First-principles data

Q: What does HSE06 on r2SCAN geometries give for an O atom (bonded to 2 In and 1 Ga; 2.65 Å from the defect) at an O vacancy (charge +2; the missing O was bonded to 2 In and 1 Ga; nearest metals In at 2.4 Å, In at 2.5 Å, Ga at 2.9 Å, Ga at 3.0 Å and Zn at 3.1 Å) in InGaZnO4 in a low-density amorphous state at 5.53 g/cm³ (remark: such values missed their lab check; a learned potential made the glass)?
A: The ¹⁷O quadrupole coupling C_Q (eQV_zz/h) is 5.21 MHz.